{"formula": "MnCo8(100) surface", "sg": "I4/mmm", "xc": "r²SCAN", "E_surf [J m-2]": 2.54}